Simulation summary

Ti2VSi3 (No. 38) / r²SCAN / electronic DOS in a window of about ±0.2 eV centered on the Fermi energy 0.553 states/eV per atom